Computed values

Q: What does GGA-PBEsol give for NdSc3O8 (Cm)?
A: The average distance from Sc to its 7 nearest neighbors is 2.194 angstrom and the average distance from Nd to its 7 nearest neighbors is 2.334 angstrom.